Simulation summary

| Crystal | Case | Functional | Remark | Core-level C 1s binding-energy shift (relative to C bonded to H and 2 C in gaseous aniline, 1.39 and 1.40 Å from its heavy neighbours, after adding the adsorbate-free surface's work function) [eV] |
|---|---|---|---|---|
| adsorbate-free Ru (0001) facet | C atom (in C6H6N; bonded to H and 2 C, and to Ru of the surface; C-C 1.43 to 1.44 Å, C-surface Ru 2.49 Å; one of 2 alike) of the adsorbed product of the step aniline → NHPh* + H* (aniline dissociates at a bond to H), adsorption density 0.99 nm⁻² | PBEsol ΔSCF on r²SCAN+rVV10 geometries | not checked against measurements; the product may have lower forms | -0.17 |